With optB88-vdW, we obtain for TeS3 (space group Im-3m) a volume of 21.7 Å³ per atom.
Calculations on rhombohedral InGaSSe (space group R3m, no. 160) with MACE-MPA-0+D3(BJ) (machine-learned potential) yield a B0 of 33 GPa.
With GGA-PBE, we obtain for a (010)-oriented surface of orthorhombic HfW2TiO8 (space group Cmmm, no. 65) (10.3 Å thick film) a density of states within about 0.2 eV of the Fermi energy of 0.525 states/eV per atom.
Calculations on an aluminum substitutional on tin (next to 2 Au and 4 Cu) in monoclinic AuCu3Sn4 (space group P2/m, no. 10) (sublattice concentration 1/16) with vdW-DF (remark: doubtful: it includes the strain energy of another functional's geometry) yield a substitutional energy of -0.37 eV.